First-principles data

According to transition-state theory on ωB97M-V//r²SCAN+rVV10, the reaction [C4H7O2]* + Hf(NMe2)4 → NMe2* + [C4H7O2]Hf(NMe2)3* (Hf(NMe2)4 = tetrakis(dimethylamido)hafnium) at a full inhibitor layer of butanoic acid (bound by nPrCOOH + OH* → C4H7O2* + H2O; 5.0 per nm²) on OH-terminated amorphous HfO2 (6.7 OH nm⁻²) (1.19 nm² supercell, gas pressure 10 Pa) (remark: not checked against measurements; from a constrained structure, not a true saddle; one patch of a glass that a learned potential made; the final products' energy is unknown; with estimated vibrations) has a log10 of the site-normalised net rate (s⁻¹) at 150 °C, parallel reactions not considered of -34.6, a log10 of the site-normalised net rate (s⁻¹) at 250 °C, parallel reactions not considered of -29.5 and a log10 of the site-normalised net rate (s⁻¹) at 350 °C, parallel reactions not considered of -26.0. According to transition-state theory on r²SCAN+rVV10, the reaction O-[C10H23Si]* + Ru(EtCp)2 → O-Ru(EtCp)* + [C10H23Si]EtCp (Ru(EtCp)2 = bis(ethylcyclopentadienyl)ruthenium) at a full inhibitor layer of (dimethylamino)dimethyl(octyl)silane (bound by SiMe2(nOct)(NMe2) + H* → SiC10H23* + C2H7N; 2.8 per nm²), less one molecule per cell, on OH-terminated amorphous SiO2 (4.1 OH nm⁻²) (1.45 nm² supercell, gas pressure 10 Pa) (remark: not checked against measurements; from a constrained structure, not a true saddle; one patch of a glass that a learned potential made; the final products' energy is unknown; the reference layer relaxed to a lower form; the slab has a lower form; with estimated vibrations) has a log10 of the site-normalised net rate (s⁻¹) at 150 °C, parallel reactions not considered of -60.5, a log10 of the site-normalised net rate (s⁻¹) at 250 °C, parallel reactions not considered of -49.6 and a log10 of the site-normalised net rate (s⁻¹) at 350 °C, parallel reactions not considered of -42.2. At the transition-state theory on optB88-vdW//r²SCAN+rVV10 level, the reaction HfCp2Me2 → C12H15Hf* + H* (by C-H scission; HfCp2Me2 = bis(cyclopentadienyl)dimethylhafnium) at a full inhibitor layer of (dimethylamino)trimethylsilane (bound by SiMe3(NMe2) → SiC5H14N* + ½ H2; 1.9 per nm²) on bare Ru(0001) slab (1.57 nm² supercell, gas pressure 10 Pa) (remark: not checked against measurements; assumes that the H is carried off; the inhibitors move aside, over an unknown barrier; with estimated vibrations) shows a log10 of the site-normalised net rate (s⁻¹) at 150 °C, parallel reactions not considered of -0.4, a log10 of the site-normalised net rate (s⁻¹) at 250 °C, parallel reactions not considered of -1.0 and a log10 of the site-normalised net rate (s⁻¹) at 350 °C, parallel reactions not considered of -1.4. At the transition-state theory on r²SCAN+rVV10 level, the reaction Ir(MeCp)(chd) → C12H14Ir* + H* (by C-H scission; Ir(MeCp)(chd) = (1,3-cyclohexadiene)(methylcyclopentadienyl)iridium) at a full inhibitor layer of aniline (bound by aniline → C6H6N* + ½ H2; 5.4 per nm²), less one molecule per cell, on bare Cu(111) slab (1.48 nm² supercell, gas pressure 10 Pa) (remark: not checked against measurements; assumes that the H is carried off; with estimated vibrations) shows a log10 of the site-normalised net rate (s⁻¹) at 150 °C, parallel reactions not considered of -24.6, a log10 of the site-normalised net rate (s⁻¹) at 250 °C, parallel reactions not considered of -20.1 and a log10 of the site-normalised net rate (s⁻¹) at 350 °C, parallel reactions not considered of -17.0. At the transition-state theory on optB88-vdW//r²SCAN+rVV10 level, the reaction Ru(C5H5)(CO)2* + H2 → RuH(C5H5)(CO)2* + H* (with that H on an atom that held the fragment, and then RuC7H6O2 leaves to the gas) on amorphous WO3 with 4.1 OH per nm² (a model of tungsten's native oxide), carrying the product of O-H* + RuCpEt(CO)2 → O-Ru(C5H5)(CO)2* + C2H6 (1.46 nm² supercell, gas pressure 10 Pa) (remark: not checked against measurements; an upper limit; one patch of a glass that a learned potential made; the precursor's own reaction is doubtful) shows a log10 of the site-normalised net rate (s⁻¹) at 150 °C, parallel reactions not considered of -9.1, a log10 of the site-normalised net rate (s⁻¹) at 250 °C, parallel reactions not considered of -6.6, a log10 of the site-normalised net rate (s⁻¹) at 350 °C, parallel reactions not considered of -4.9 and a log10 of the site-normalised net rate (s⁻¹) at 450 °C, parallel reactions not considered of -3.7. According to transition-state theory on r²SCAN+rVV10, the reaction N-H* + MoO2Cl2 → N-MoOCl2(OH)* on Si(100)-(2×1) with one Si–NH2 and one Si–H per dimer and all Si–NH2 sites along the same edge of the row (1.18 nm² supercell, gas pressure 10 Pa) (remark: this method missed its lab check on sticking probabilities; a spin crossing wasn't calculated; other bonds change too; the product can fall back, so it assumes a further step that takes 1 s; the saddle may be that of another motion) has a log10 of the site-normalised net rate (s⁻¹) at 150 °C, parallel reactions not considered of -3.7, a log10 of the site-normalised net rate (s⁻¹) at 250 °C, parallel reactions not considered of -3.0, a log10 of the site-normalised net rate (s⁻¹) at 350 °C, parallel reactions not considered of -2.4 and a log10 of the site-normalised net rate (s⁻¹) at 450 °C, parallel reactions not considered of -2.1. At the transition-state theory on ωB97M-V//r²SCAN+rVV10 level, the reaction Si-H* + HfCp(NMe2)3 → Si-NMe2* + HfH(C5H5)(NMe2)2 (HfCp(NMe2)3 = (cyclopentadienyl)tris(dimethylamido)hafnium) on β-Si3N4(0001) with 6.0 Si-H/nm² and 6.0 NH/nm² (1.50 nm² supercell, gas pressure 10 Pa) (remark: r2SCAN+rVV10 missed its lab check on sticking probabilities; with estimated vibrations) shows a log10 of the site-normalised net rate (s⁻¹) at 150 °C, parallel reactions not considered of -14.7, a log10 of the site-normalised net rate (s⁻¹) at 250 °C, parallel reactions not considered of -13.0, a log10 of the site-normalised net rate (s⁻¹) at 350 °C, parallel reactions not considered of -11.8 and a log10 of the site-normalised net rate (s⁻¹) at 450 °C, parallel reactions not considered of -11.0. At the transition-state theory on r²SCAN+rVV10 level, the reaction Ru(cymene)(chd) → Ru(chd)* + cymene* (Ru(cymene)(chd) = (1,3-cyclohexadiene)(p-cymene)ruthenium) at a full inhibitor layer of aniline (bound by aniline → C6H6N* + ½ H2; 4.5 per nm²) on clean TiN(100) surface (1.78 nm² supercell, gas pressure 10 Pa) (remark: not checked against measurements; a surface atom is drawn up, over an unknown barrier; from a constrained structure, not a true saddle; its electronic state is in doubt; the final products' energy is unknown; with estimated vibrations) shows a log10 of the site-normalised net rate (s⁻¹) at 150 °C, parallel reactions not considered of -63.0, a log10 of the site-normalised net rate (s⁻¹) at 250 °C, parallel reactions not considered of -51.4 and a log10 of the site-normalised net rate (s⁻¹) at 350 °C, parallel reactions not considered of -43.6. According to transition-state theory on rev-vdW-DF2//r²SCAN+rVV10, the reaction Ru(tmm)(CO)3 → C7H5O3Ru* + H* (by C-H scission; Ru(tmm)(CO)3 = tricarbonyl(trimethylenemethane)ruthenium) at a full inhibitor layer of acetic acid (bound by AcOH → C2H3O* + O* + ½ H2; 3.9 per nm²), less one molecule per cell, on bare Mo(110) slab (1.54 nm² supercell, gas pressure 10 Pa) (remark: not checked against measurements; assumes that the H is carried off; no path to this product was searched; with estimated vibrations) has a log10 of the site-normalised net rate (s⁻¹) at 150 °C, parallel reactions not considered of -6.9, a log10 of the site-normalised net rate (s⁻¹) at 250 °C, parallel reactions not considered of -6.2 and a log10 of the site-normalised net rate (s⁻¹) at 350 °C, parallel reactions not considered of -5.6. According to transition-state theory on r²SCAN+rVV10, the reaction RuCp2 → C10H9Ru* + H* (by C-H scission, on the surface's metal atoms; RuCp2 = bis(cyclopentadienyl)ruthenium) on (110) face of tungsten with a half monolayer of atomic oxygen adsorbed in threefold hollow positions (2×1 periodicity) (1.13 nm² supercell, gas pressure 10 Pa) (remark: this method missed its lab check on sticking probabilities; assumes that the H is carried off) has a log10 of the site-normalised net rate (s⁻¹) at 150 °C, parallel reactions not considered of 2.4, a log10 of the site-normalised net rate (s⁻¹) at 250 °C, parallel reactions not considered of 1.9, a log10 of the site-normalised net rate (s⁻¹) at 350 °C, parallel reactions not considered of 1.6 and a log10 of the site-normalised net rate (s⁻¹) at 450 °C, parallel reactions not considered of 1.4. At the transition-state theory on HSE06-D3(BJ)//r²SCAN+rVV10 level, the reaction [C2H3O2]* + MoO2Cl2 → Cl* + [C2H3O2]MoO2Cl* at a full inhibitor layer of acetic acid (bound by AcOH + OH* → C2H3O2* + H2O; 4.1 per nm²) on amorphous MoO3 with 4.1 OH per nm² (a model of molybdenum's native oxide) (1.46 nm² cell, gas at 10 Pa) (remark: not checked against measurements; a structure isn't fully relaxed; from a constrained structure, not a true saddle; one patch of a glass that a learned potential made; the product can fall back, so it assumes a further step that takes 1 s; the reference layer relaxed to a lower form; with estimated vibrations) shows a log10 of the site-normalised net rate (s⁻¹) at 250 °C, parallel reactions not considered of -6.4, a log10 of the site-normalised net rate (s⁻¹) at 400 °C, parallel reactions not considered of -8.1 and a log10 of the site-normalised net rate (s⁻¹) at 550 °C, parallel reactions not considered of -9.2. According to transition-state theory on r²SCAN+rVV10, the reaction [C4H9S]* + HfCl4 → Cl* + [C4H9S]HfCl3 at a full inhibitor layer of butanethiol (bound by BuSH + OH* → C4H9S* + H2O; 5.8 per nm²), less one molecule per cell, on hydroxylated (0001) surface of hexagonal La2O3 with 10.0 OH groups per nm² (1.20 nm² supercell, gas pressure 10 Pa) (remark: not checked against measurements; from a constrained structure, not a true saddle; other bonds change too; the slab has a lower form; the surface has many forms, and lower ones may exist; the true top may be higher; with estimated vibrations) has a log10 of the site-normalised net rate (s⁻¹) at 150 °C, parallel reactions not considered of -6.4, a log10 of the site-normalised net rate (s⁻¹) at 250 °C, parallel reactions not considered of -5.7 and a log10 of the site-normalised net rate (s⁻¹) at 350 °C, parallel reactions not considered of -5.2. According to transition-state theory on optB88-vdW//r²SCAN+rVV10, the reaction [C2H3O2]* + Ru(EtCp)2 → EtCp* + [C2H3O2]Ru(EtCp) (Ru(EtCp)2 = bis(ethylcyclopentadienyl)ruthenium) at a full inhibitor layer of acetic acid (bound by AcOH + OH* → C2H3O2* + H2O; 3.8 per nm²) on disordered RuO2 layer on Ru(0001), with 3.8 OH per nm² (a model of ruthenium's native oxide) (1.57 nm² cell, gas at 10 Pa) (remark: not checked against measurements; its electronic state is in doubt; no saddle was found; one patch of a glass that a learned potential made; the products lie above the transition state; with estimated vibrations) has a log10 of the site-normalised net rate (s⁻¹) at 150 °C, parallel reactions not considered of -26.8, a log10 of the site-normalised net rate (s⁻¹) at 250 °C, parallel reactions not considered of -20.4 and a log10 of the site-normalised net rate (s⁻¹) at 350 °C, parallel reactions not considered of -16.6.